Calculated properties

NbCl5 adsorbed on bare Ru(0001), coverage 0.99 per nm², intact | r2SCAN+rVV10 (remark: this method missed its lab check) | adsorption energy (negative if bound) -4.63 eV
orthorhombic Hf0.5Zr0.5O2(100) slab supported on non-crystalline SiO2, O atom (bonded to 1 H at 0.97 Å, 2 Hf at 2.21 to 2.26 Å and 1 Zr at 2.39 Å; bonded to the added H; 3.2 Å into the orthorhombic Hf0.5Zr0.5O2 from the interface) at interstitial H (charge +1; 4.0 Å into the orthorhombic Hf0.5Zr0.5O2 from the interface) in a stack | HSE06 ΔSCF (remark: atoms' shifts narrowly missed their lab check; one small model of the interface; the alloy is an ordered stand-in) | core-level O 1s binding-energy shift (relative to the same atom without the defect) 2.17 eV
CH3NH2 adsorbed on Si-terminated CoSi2(111) | RPBE//rev-vdW-DF2 (remark: the same calculation in rev-vdW-DF2 missed its lab check) | adsorption energy (negative if bound) -0.58 eV | formation energy (against CH4(g), NH3(g) and H2(g)) 0.58 eV
InGaZnO4 (amorphous), O atom (bonded to 1 Ga and 2 Zn; 2.93 Å from the defect) at interstitial H (charge -1; as H on metal; nearest metals Zn at 1.6 Å, In at 2.0 Å, Zn at 2.5 Å, Zn at 2.5 Å and Ga at 3.0 Å) | HSE06 on r2SCAN geometries (remark: such values missed their lab check; a learned potential made the glass; usually not the lowest form at this charge; the sign means little, as η is near 1) | quadrupole coupling C_Q of ¹⁷O -3.68 MHz
gaseous Si(CH2tBu)(OMe)3, name: trimethoxy(neopentyl)silane | ωB97M-V without VV10//ωB97X-D3(BJ) | dipole moment 1.07 D
a-InGaZnO (In:Ga:Zn = 4:1:1) with one O atom replaced by F, at an O site originally bonded to Ga at 1.98 Å, Zn at 2.05 Å, In at 2.11 Å, In at 2.21 Å, Fermi level at the conduction band minimum, against ½F2 and ½O2 | hybrid DFT (HSE06) (remark: a learned potential made the glass; not checked against measurements; one site in one model; may include the glass's own relaxation) | formation energy (charge +1) -1.08 eV | formation energy (charge -1) 0.50 eV
aqueous cleavage of the Si-O bond of Si(C3H7)(OH)2-OSiH3 (a cluster model of a low-k film or a silane's monolayer) by HF with H3O⁺, 3 further explicit waters, etchant at 1 mol/L, its parts already together, associative path | ωB97M-V/SMD//B3LYP-D4 (remark: this method missed its lab check) | Gibbs energy of the reactant complex relative to the separated reactants (25 °C) 20.3 kJ/mol | Gibbs energy of the first transition state relative to the separated reactants (Si-F forms and 3 H transfers, 25 °C) 67.7 kJ/mol | Gibbs energy of the first intermediate relative to the separated reactants (adduct, 25 °C) 26.1 kJ/mol | Gibbs energy of the second transition state relative to the separated reactants (2 H transfers, 25 °C) 52.5 kJ/mol | Gibbs energy of the second intermediate relative to the separated reactants (adduct, 25 °C) 49.0 kJ/mol | Gibbs energy of the product complex relative to the separated reactants (25 °C) 4.3 kJ/mol
NO/SiO2 (single molecule on a pristine free-standing hexagonal bilayer), at the transition state for passing through | r2SCAN+rVV10 | widening of the opening (mean in-plane move of the nearest atoms away from the guest) 0.03 Å | largest displacement of an atom of the sheet 0.08 Å | deformation energy of the sheet 0.05 eV | net spin moment 1 μB
hcp Ru(11-20) under a thin melt-quenched SiO2 layer deposited with about 4 extra O atoms per nm², layer of 41 atoms per nm², mean of 2 samples, 80 Å² surface cell | DFT (r2SCAN) (remark: a learned potential made the layer) | mean Ru-O bond length between added atoms and the substrate 2.12 Å
4H-carborundum, Mg substituting for Si, 4H polytype, quasi-cubic (k) Si site, charge -2, no free-carrier scattering, 1e20 defects/cm³ | HSE06 (partly with r2SCAN force constants) + T-matrix and Boltzmann transport (remark: the same calculation in r2SCAN missed its lab check on dopants that give free carriers; the defect's scattering is probably a little low) | mean phonon-defect scattering rate from the force-constant change alone (2 THz) 0.083 ns⁻¹ | mean phonon-defect scattering rate from the force-constant change alone (3 THz) 0.42 ns⁻¹ | mean phonon-defect scattering rate from the force-constant change alone (4 THz) 1.5 ns⁻¹ | mean phonon-defect scattering rate from the force-constant change alone (6 THz) 23 ns⁻¹ | mean phonon-defect scattering rate from the force-constant change alone (8 THz) 130 ns⁻¹ | mean phonon-defect scattering rate from the force-constant change alone (12 THz) 68 ns⁻¹
Pt (Fm-3m), free-standing 0.23 nm thick (111) film, 1 atomic layer, 300 K, current along [1-21] | PBEsol + non-self-consistent spin-orbit coupling (remark: not checked against measurements) | ballistic conductance per width (Fermi level shifted by -0.2 eV) 6.22 G₀/nm | ballistic conductance per width (Fermi level shifted by -0.1 eV) 5.03 G₀/nm | ballistic conductance per width (Fermi level shifted by +0.1 eV) 6.11 G₀/nm | ballistic conductance per width (Fermi level shifted by +0.2 eV) 5.60 G₀/nm
zinc monoxide (ZnO), Ru substituting for Zn, charge +1, spin 5/2, about C3v symmetry, nucleus: O with 4 Zn at 1.95 to 1.97 Å, 4.98 Å from the atom with the most spin, mean of 9 alike | DD-PBE0 on HSE06 geometries | isotropic ¹⁷O hyperfine coupling a -0.55 MHz | axial ¹⁷O hyperfine coupling b (A∥ = a + 2b) -0.22 MHz | quadrupole coupling eQVzz/h of ¹⁷O -0.21 MHz | net spin on the atom (in its Voronoi cell) 0.004 electrons
CHCHCHCHC adsorbed on the Al/Rh-terminated RhAl(110) surface | rev-vdW-DF2 | net Bader charge on the adsorbate -1.25 e | work function change on adsorption (one adsorbate per 1.01 nm²) -0.64 eV | highest harmonic wavenumber of the adsorbate 3084 cm-1
asymmetric high-angle Σ27 GB in fcc Cu (35.4°) with (1 -4 1) and (-11 -4 5) terminating planes and interstitial C, site ranked 47 of 65 from the most stable by a learned potential, 1.23 solute atoms per nm² | PBEsol + Landauer transport (remark: the same calculation in r2SCAN missed its lab check on pure metals' clean boundaries) | specific resistance added to the clean boundary's 0.105 fΩ m² | specific resistance 0.273 fΩ m² | mean electron reflection probability 23.6 % | Landauer conductance per area 0.8655 ×10¹⁵ S/m²
a-GaZnO (Ga:Zn = 2:1), O atom (bonded to 3 Ga at 1.86 to 1.92 Å), defect-free, quenched sample 2 | r2SCAN with semicore states (remark: such values missed their lab check; a learned potential made the glass) | quadrupole coupling C_Q of ¹⁷O 5.24 MHz
unsaturated bond on a Si atom bonded to three O atoms, close to the interface of SiO2 on Si(001), 3.1 Å into the amorphous SiO2 from interface 1, total charge 0, reaction: Si• + H2 → Si-H + H | LC-ωPBE (remark: one path at one site in one model; the same calculation in HSE06 missed its lab check) | energy of the initial state relative to the neutral dangling bond alone and H2 in the gas 0.01 eV | energy of the transition state relative to the neutral dangling bond alone and H2 in the gas 0.54 eV | reaction energy from separated reactants to separated products 0.21 eV
C49 TiSi2 (Cmcm), (111) top surface, current along [10-1], single crystal with fully diffuse surfaces | r2SCAN + a Boltzmann size-effect model (remark: not checked against measurements; its bulk resistivity comes from a calculation that missed its lab check) | thin-film resistivity at 295 K (5 nm thick) 34.7 μΩ cm | thin-film resistivity at 295 K (10 nm thick) 24.4 μΩ cm | thin-film resistivity at 295 K (20 nm thick) 18.8 μΩ cm
amorphous In-Ga-Zn oxide (In:Ga:Zn = 1:2:1), metal atom (of those within 4 Å) whose 1s level changes most at an O vacancy (charge +2) | DFT (r2SCAN) (remark: such values missed their lab check, which had only other elements; a learned potential made the glass; some sites include a lasting rearrangement of the glass) | size of the quadrupole coupling C_Q of ¹¹⁵In (mean over 4 sites where that is In) 224 MHz | size of the quadrupole coupling C_Q of ¹¹⁵In (lowest of 4 sites where that is In) 156 MHz | size of the quadrupole coupling C_Q of ¹¹⁵In (highest of 4 sites where that is In) 314 MHz | scatter (1σ) of the size of the quadrupole coupling C_Q of ¹¹⁵In (over 4 sites where that is In) 67 MHz
alpha-Al2O3 (R-3c), Pd on Al's site, charge -3, atom: O with 3 Al at 1.76 to 1.82 Å and 1 Pd at 2.10 Å, 2.1 Å from the defect | DFT (r2SCAN) | Bader charge of O (ground state) -1.61 e | change in the Bader charge of O (from the perfect crystal) 0.06 e
Si-doped polar orthorhombic Hf0.5Zr0.5O2 (Pca2₁) with Si on 6.25% of cation sites, (001) film at -3% biaxial strain, one quasi-random Hf15Zr15Si2O64 cell, uniform polarization reversal with the polar and spacer layers swapping roles | r2SCAN+rVV10 | volume per cation site (at the transition state) 31.97 Å³ | theoretical band gap (at the transition state) 4.51 eV
H-transfer step from adsorbed CH3C(CH3)N to the Ni(111) surface, CH3C(CH3)N* → CH3C(CH2)N* + H* | optB88-vdW//rev-vdW-DF2 (remark: not checked against measurements) | reaction energy (each species adsorbed separately) 0.20 eV
BaPdSb2 (No. 63), r2SCAN structure, axes a < c < b | r2SCAN + Boltzmann transport with a constant mean free path (remark: this method missed its lab check; without dispersion, so weakly bound layers or chains may lie too far apart; so anisotropic that a polycrystal's value can lie far from the mean) | ordinary weak-field Hall coefficient at 295 K (negative if electron-like) (field along a) -6.07 ×10⁻¹⁰ m³/C | ordinary weak-field Hall coefficient at 295 K (negative if electron-like) (field along b) 3.14 ×10⁻¹⁰ m³/C | ordinary weak-field Hall coefficient at 295 K (negative if electron-like) (field along c) 22.4 ×10⁻¹⁰ m³/C | ordinary weak-field Hall coefficient at 295 K (negative if electron-like) (averaged over directions) 6.48 ×10⁻¹⁰ m³/C
gaseous Ru(CO)(PH3), name: carbonyl(phosphine)ruthenium | ωB97M-V//ωB97X-D3(BJ) (remark: a ground state's spin is unsure) | electronic energy of the singlet relative to the triplet 0.10 eV
CH3I adsorbed on Si-terminated tetragonal WSi2(112) | r2SCAN+rVV10//rev-vdW-DF2 (remark: the same calculation in rev-vdW-DF2 missed its lab check) | adsorption energy (negative if bound) -0.60 eV | formation energy (against CH4(g), HI(g) and H2(g)) 0.13 eV